formula & space group & system & method & remark & result \\
\hline
MnPd$_{2}$ & Pnma & - & r²SCAN & - & pressure shift rate of the highest-frequency vibrational mode 3.2 cm-1/GPa; Gruneisen parameter of the highest phonon mode 2.25; lowest mode Grüneisen constant from 50 cm-1 upwards 1.6; incompressibility 153 GPa \\
Heusler Cu$_{2}$InTi & Fm$\bar{3}$m & - & r²SCAN & - & position of the strongest Raman peak 138 1/cm \\
Ga$_{2}$NiY & Cmcm & - & r²SCAN & - & ħω_p 4.0 eV; rms Fermi velocity √⟨v_F²⟩ 0.55 ×10⁶ m/s; Allen–Dynes logarithmically averaged phonon energy 15 meV; Allen–Dynes root-mean-square phonon frequency ω$_{2}$ 17 meV; EPC constant λ × second moment of the phonon energy ⟨ω²⟩ 87 meV²; λ-weighted median phonon energy 15 meV \\
C$_{2}$H$_{6}$BiN$_{9}$OS & P$\bar{1}$ & conduction electrons & r²SCAN + SOC & - & maximum PF/τ at 300 K 7.0 ×10¹⁰ W/(m K² s); maximum PF/τ at 600 K 6.4 ×10¹⁰ W/(m K² s); maximum PF/τ at 900 K 6.0 ×10¹⁰ W/(m K² s) \\
As$_{2}$FeInO$_{8}$ & I$\bar{4}$m2 & T = 300 K & r²SCAN+U & - & κ$_{L}$ along a 3.4 W/mK; κ$_{ph}$ ∥ b 3.4 W/mK; c-axis phonon thermal conductivity k$_{ph}$ 3.3 W/mK \\
ordered ZnSiSb$_{0.5}$As$_{1.5}$ & C2 & conduction electrons & r²SCAN + SOC & - & 300 K Seebeck coefficient when doped to 1e+18 carriers per cubic centimeter -264 uV/K; 300 K Seebeck coefficient when doped to 1e+19 carriers per cubic centimeter -128 uV/K; 300 K Seebeck coefficient when doped to 1e+20 carriers per cubic centimeter -83 uV/K; 300 K Seebeck coefficient when doped to 1e+21 carriers per cubic centimeter -45 uV/K \\
fluorite O$_{2}$Th & - & conduction electrons & r²SCAN + SOC & - & 300 K Seebeck coefficient when doped to 1e+18 carriers per cubic centimeter -815 uV/K; 300 K Seebeck coefficient when doped to 1e+19 carriers per cubic centimeter -617 uV/K; 300 K Seebeck coefficient when doped to 1e+20 carriers per cubic centimeter -419 uV/K; 300 K Seebeck coefficient when doped to 1e+21 carriers per cubic centimeter -227 uV/K \\
PaSe$_{4}$Y & C2/m & - & r²SCAN+rVV10 & - & √⟨u_a²⟩ of Y at 298 K 0.143 Å; root-mean-square displacement of yttrium atoms along b at 298 K 0.091 Å; Y c-axis RMS displacement at 298 K 0.090 Å; √⟨u_a²⟩ of Pa at 298 K 0.119 Å; root-mean-square displacement of protactinium atoms along b at 298 K 0.076 Å; Pa c-axis RMS displacement at 298 K 0.086 Å \\
Fe$_{2}$MgO$_{6}$Sn & R3 & - & r²SCAN+U & - & calculated electronic band gap E$_{g}$ in the nonpolar reference state 2.76 eV \\
La$_{4}$NiO$_{8}$ & Cmmm & holes in the valence band & r²SCAN+U + SOC & The undoped crystal's own electrons and holes change the coefficient by 10 μV/K or more up to 10¹⁹ per cm³ at 900 K, and the second set's often at heavier doping and lower temperature too. Those values hang on the gap, and on giving electrons and holes the same relaxation time. HSE06 gives these bands a gap of 2.18 eV & 300 K Seebeck coefficient when doped to 1e+18 carriers per cubic centimeter 742 uV/K; 300 K Seebeck coefficient when doped to 1e+19 carriers per cubic centimeter 544 uV/K; 300 K Seebeck coefficient when doped to 1e+20 carriers per cubic centimeter 346 uV/K; 300 K Seebeck coefficient when doped to 1e+21 carriers per cubic centimeter 151 uV/K \\
CNb$_{2}$Sn MAX phase & - & - & r²SCAN & - & TCR at 300 K 0.40 % per K; volume resistivity at 77 K 2.3 μΩ-cm; resistivity of a 8 nm nanowire along the most favorable of the three axes at 300 K 24 μΩ-cm; electronic mean free path λ at T = 300 K weighted by contribution to the current 6.9 nm; Drude scattering time τ at 300 K 9.2 fs; Wiedemann–Franz estimate of κ$_{e}$ at T = 300 K 42 W/mK \\
As$_{7}$Ga$_{8}$N & F$\bar{4}$3m & conduction electrons & r²SCAN + SOC & The undoped crystal's own electrons and holes change the coefficient by 10 μV/K or more up to 10²⁰ per cm³ at 300 K, up to 10²⁰ at 600 K and up to 10²⁰ at 900 K, and the second set's often at heavier doping and lower temperature too. Those values, of which some even have their sign reversed, hang on the overlap, and on giving electrons and holes the same relaxation time. r2SCAN can close a real gap. HSE06 gives these bands no gap & 900 K Seebeck coefficient when doped to 1e+18 carriers per cubic centimeter 6 uV/K; 900 K Seebeck coefficient when doped to 1e+19 carriers per cubic centimeter 3 uV/K; 900 K Seebeck coefficient when doped to 1e+20 carriers per cubic centimeter -26 uV/K; 900 K Seebeck coefficient when doped to 1e+21 carriers per cubic centimeter -37 uV/K \\
MnS$_{14}$Si$_{2}$Y$_{6}$ & P3 & - & r²SCAN & - & Y c-axis RMS displacement at 298 K 0.094 Å; r.m.s. amplitude of thermal vibration of Y transverse to the c-axis at T = 298 K 0.085 Å; Mn c-axis RMS displacement at 298 K 0.117 Å; r.m.s. amplitude of thermal vibration of Mn transverse to the c-axis at T = 298 K 0.089 Å; Si c-axis RMS displacement at 298 K 0.071 Å; r.m.s. amplitude of thermal vibration of Si transverse to the c-axis at T = 298 K 0.083 Å \\
FO$_{4}$SeY & C2/m & - & r²SCAN & - & ε$_{inf}$ 2.80; lattice contribution to the static dielectric constant 4.71; optical refractive index 1.67; birefringence magnitude 0.050; reflectivity below the band gap 0.064; electronic polarizability volume 9.24 Å³ per formula unit \\
ordered Mg$_{0.5}$Hg$_{0.5}$S & R3m & - & r²SCAN & - & max. phonon frequency 382 1/cm; ω$_{LO}$,max at Γ 381 1/cm; arithmetic mean of the phonon frequencies 195 1/cm; Debye temperature from the first moment of the phonon density of states 375 K; largest gap in the phonon spectrum 15 1/cm; vibrational zero-point energy 36.3 meV atom⁻¹ \\
CoMg$_{14}$O$_{16}$V & P4/mmm & T = 600 K & r²SCAN+U & - & median MFP of heat-carrying phonons 70 nm; median speed of heat-carrying phonons 5.9 km s⁻¹; κ-weighted median phonon relaxation time 13 ps \\
AlHf4N3 & P63/mmc & Hf 4f core level, reference: hafnium, in space group 194 & r²SCAN & - & binding energy below the Fermi energy 14.92 eV; core-level binding energy shift 0.72 eV; initial-state BE shift 0.53 eV; screening contribution to the core-level shift 0.19 eV \\
MgGaRhO4 & Imma & - & r²SCAN & - & mean longitudinal optical phonon energy 72 meV \\
Ba$_{4}$In$_{2}$S$_{5}$Se$_{2}$ & P4/mbm & T = 600 K & r²SCAN+rVV10 & - & lattice thermal conductivity 0.74 W/mK; lattice contribution to thermal conductivity in the isotopically pure limit 0.74 W/mK; lattice contribution to the thermal conductivity with 100 nm grains 0.64 W/mK; lattice thermal diffusivity α$_{L}$ 0.51 mm²/s; volumetric heat capacity at constant volume 1.44 MJ/(m³ K); anharmonic linewidth/frequency (heat-capacity-weighted, %) 5.2 \\
MgAl3SiO6(BO3) & Pnma & at 600 K & r²SCAN & - & median MFP of heat-carrying phonons 25 nm; median speed of heat-carrying phonons 4.7 km s⁻¹; κ-weighted median phonon relaxation time 4.2 ps \\
Lu2TiO5 & Pnma & - & r²SCAN & - & low-frequency dielectric constant 14.9 \\
B$_{6}$BaF$_{2}$O$_{24}$Si$_{3}$Y$_{6}$ & P3m1 & - & r²SCAN & signs depend on the cell's orientation & piezo constant e15 -0.32 C m⁻²; piezo constant e22 0.05 C m⁻²; piezo constant e31 0.02 C m⁻²; piezo constant e33 -0.60 C m⁻² \\
ordered Sn$_{0.25}$Ge$_{0.75}$S & Pm & - & HSE06 + SOC & - & intrinsic S at 900 K -260 uV/K \\
HgBeTe2 & Cm & - & r²SCAN & - & RI for light linearly polarised in the direction θ = 80° (from z), φ = 0° (from x) 3.013; refractive index for polarisation parallel to the b-axis 3.068; refractive index for light polarized along the c axis 3.181 \\